formula  symmetry  functional  remark  ΔH_f [eV per atom]  expt.
TaO2F  Imma  HSE06  doubtful: it includes the strain energy of another functional's geometry  -3.12  -
EuNiGe3  I4mm  PBEsol  -  -0.62  -
Ga2Al2SbAs3  #25  PBEsol  -  -0.29  -
Sn4PdCo2  #166  r²SCAN-L  -  -0.10  -
Al8YSc3  #156  r2SCAN  -  -0.54  -
Zr2TiC  P-6m2  PBEsol  -  -0.46  -
Cu2ScSi2  #139  LDA  -  -0.57  -
Mg4Na2Cs2SbAs3  #107  r2SCAN  -  -0.76  -
TiZrN2  #59  PBEsol  -  -1.88  -
PbCaTe2  #166  LDA  -  -1.00  -
Ge2SnS3Se3  P3m1  r2SCAN  doubtful: it includes the strain energy of another functional's geometry  -0.28  -
AgAu  #129  LDA  -  -0.03  Ag0.5Au0.5 (alloy, Fm-3m): formation enthalpy = -0.95 kcal/mol (solid solution)